DFT results

Q: What does PET-OMat-S (machine-learned potential) give for FeSi (C2/m)?
A: The total-energy difference E − E_P213 is 183.8 meV per atom.